DFT-HSE06 gives monoclinic Tl₃ScSe₃ in #11 a calculated lowest direct bandgap of 1.83 eV and a calculated electronic band gap Eg with SOC included of 0.94 eV.